DFT results

PET-OMAD-S (machine-learned potential) predicts that N2OTi2 [#139] has a bulk modulus K of 174 GPa.

GAM gives Al2NP [P3m1] a bulk modulus K of 107 GPa.

PET-MAD-S 1.6 (machine-learned potential) predicts that Cl6Cs2HgPb [#225] has a bulk modulus K of 28 GPa.

MACE-MPA-0 (machine-learned potential) predicts that Ag4Ga3SiY2 [#38] has a bulk modulus K of 75 GPa.

SevenNet-0 (machine-learned potential) gives CuHfNiPt [#47] a bulk modulus K of 165 GPa.

rVV10 gives P4SSe [#2] a bulk modulus K of 24 GPa.

GGA-PBEsol predicts that Ag10PdPt [#12] has a bulk modulus K of 136 GPa.

PET-MAD-S 1.6 (machine-learned potential) gives Ca3GeN3 [#148] a bulk modulus K of 84 GPa.